Simulation summary

Ga2Al2N3As [No. 25]; optB88-vdW; volume: 14 Å³/atom
Lu3BiO3 [No. 12]; r²SCAN+D3(BJ)-ATM; volume: 17 Å³/atom